First-principles data

SrBe₂As₂ in P3̄m1, No. 164 was studied in DFT (r2SCAN), where its modulus of rigidity equals 49 GPa and its E equals 119 GPa.